DFT results

With GGA-PBEsol, we obtain for L10 PdAu (P4/mmm) a mean Fermi velocity of 5.040 10⁵ m/s.

Calculations on titanium sulfide (TiS2) (No. 164) with DFT-LDA yield a mean Fermi velocity of 3.561 10⁵ m/s.

Calculations on B2 CoAl (Pm-3m) with DFT-LDA (remark: doubtful) yield a mean Fermi velocity of 3.063 10⁵ m/s.

With GGA-PBE, we obtain for BaPtSb (P-6m2) (remark: doubtful) a mean Fermi velocity of 4.507 10⁵ m/s.

Calculations on CGeSn2 (No. 160) with DFT-LDA (remark: doubtful) yield a mean Fermi velocity of 4.614 10⁵ m/s.

Calculations on hafnium nitride (HfN) (No. 194) with GGA-PBEsol (remark: doubtful) yield a mean Fermi velocity of 5.330 10⁵ m/s.

With DFT-LDA, we obtain for hcp Cd (remark: doubtful) a mean Fermi velocity of 12.12 10⁵ m/s.

Calculations on B2 MnPd with GGA-PBEsol (remark: not the ground state; doubtful) yield a mean Fermi velocity of 4.960 10⁵ m/s.

With PW91, we obtain for titanium chromium antimonide (TiCrSb2) (No. 164) a mean Fermi velocity of 2.384 10⁵ m/s and a largest spin moment on one atom of 2.560 μB.

Calculations on HfZrN2 (P-6m2) with GGA-PBE (remark: doubtful) yield a mean Fermi velocity of 4.746 10⁵ m/s.

Calculations on the Ag-Pd compound Ag3Pd (No. 221) with RPBE yield a mean Fermi velocity of 9.353 10⁵ m/s.

Calculations on the Au-Ag compound AuAg (No. 187) with GGA-PBEsol yield a mean Fermi velocity of 12.46 10⁵ m/s.

Calculations on the In-Bi compound InBi (No. 194) with DFT-LDA (remark: doubtful) yield a mean Fermi velocity of 8.133 10⁵ m/s.

Calculations on beta-CuPd with DFT-LDA yield a mean Fermi velocity of 3.636 10⁵ m/s.